Calculated properties

LAK on r²SCAN geometries predicts that the metal atom (of those within 4 Å) whose 1s level changes most at an O vacancy (charge +2) in InGaZnO4 (amorphous, quench rate = 3 K/ps) (remark: such values missed their lab check; a learned potential made the glass; some sites aren't minima in HSE06; some sites include a lasting rearrangement of the glass) has a site-averaged magnitude of the ⁷¹Ga NMR quadrupolar coupling C_Q (6 such Ga sites) of 36.1 MHz, a smallest magnitude of the ⁷¹Ga quadrupole coupling constant C_Q over 6 sites where the metal is Ga of 10.5 MHz, an absolute ⁷¹Ga C_Q (highest of 6 sites where that metal is Ga) of 65.8 MHz and a 1σ scatter in the magnitude of C_Q(⁷¹Ga) over 6 sites occupied by Ga of 23.5 MHz. HSE06 on r²SCAN geometries predicts that a metal with a share of the trapped electrons at an O vacancy (charge 0) in a-In–Ga–Zn–O with cation ratio In:Ga:Zn = 1:4:1 (remark: such values missed their lab check; a learned potential made the glass; some sites include a lasting rearrangement of the glass) has a site-averaged magnitude of the ⁷¹Ga NMR quadrupolar coupling C_Q (13 such Ga sites) of 19.5 MHz, a smallest magnitude of the ⁷¹Ga quadrupole coupling constant C_Q over 13 sites where the metal is Ga of 9.4 MHz, an absolute ⁷¹Ga C_Q (highest of 13 sites where that metal is Ga) of 33.2 MHz, a 1σ scatter in the magnitude of C_Q(⁷¹Ga) over 13 sites occupied by Ga of 7.8 MHz, a size of the quadrupole coupling C_Q of ⁷¹Ga (mean over the 9 sites where it's bonded to 3 O) of 22.0 MHz and a size of the quadrupole coupling C_Q of ⁷¹Ga (mean over the 4 sites where it's bonded to 4 O) of 13.8 MHz.